Y5Sn3 contact to SiGe (001)
functional: DFT (r2SCAN)
interfacial energy σ: -0.23 J m⁻²

hexagonal NiSb (10-11) deposited on tetragonal AuBr (001)
functional: r²SCAN+rVV10
shortest nearest-neighbour distance across the interface: 2.41 Å
interfacial dipole energy: -0.22 eV

Fm-3m TaN(100) on Cc Ga2S3(010)
functional: r²SCAN+rVV10
remark: this method failed a lab check: work of separation
ideal work of separation: 1.24 J m⁻²

H_i at the Ti(0001)/4H-SiC(0001) interface, 3.05×10¹⁴ per cm²
functional: DFT (r2SCAN)
remark: the contact is strongly strained; an idealized interface; this method failed its lab check on Si and Ge
E(interstitial, bulk 4H-SiC) − E(main interface site): 3.56 eV
interstitial site energy at the interface, referenced to the main interface site: 0.00 eV
energy of an interstitial in bulk Ti relative to the main interface site: 0.12 eV